First-principles data

Within r²SCAN, monoclinic PdNdKO3 in C2/m, #12 (300 K) is found to have a phonon thermal conductivity of 4.2 W/m-K, a lattice thermal conductivity without isotope scattering of 4.3 W/m-K, a lattice thermal conductivity including grain-boundary scattering (100 nm grains) of 2.8 W/m-K, a lattice contribution to the thermal diffusivity of 1.9 mm²/s, an isochoric heat capacity per unit volume of 2.25 MJ/(m³ K) and an anharmonic phonon line width in % of frequency (heat-capacity-weighted average) of 3.9.